When Cr_Ge in argutite (GeO₂) (net spin 2 μB at charge 0 and 3 μB at charge -1) is calculated with r²SCAN (remark: from an extrapolated curve; such barriers missed their lab check, and real ones can be far lower), the classical capture barrier from the configuration-coordinate curves (hole capture at charge -1) is 0.05 eV.
We ran HSE on the C_As-V_As associate in zinc-blende GaAs (net spin 1 μB at charge +1 and 0 μB at charge 0) (remark: one charge is never the lowest (negative U); one vibration describes it poorly; such barriers missed their lab check, and real ones can be far lower) and found that its classical capture barrier from the configuration-coordinate curves (hole capture at charge 0) is 0.19 eV.